First-principles data

At the r2SCAN molecular dynamics level, one impact of a neutral 50 eV Ar atom on clean Si(100) (p(2×2), buckled dimers) (incident at 75° from the normal, on a line that passes 1.56 Å from Si at the top and 1.55 Å from Si 0.7 Å below the top, slab at 0 K, depths below the host's highest atom, negative above it) (remark: one trajectory, not a mean) shows a gain in potential energy (at 132.9 fs) of 3.50 eV and a gain in potential energy (at 173.7 fs) of 3.27 eV.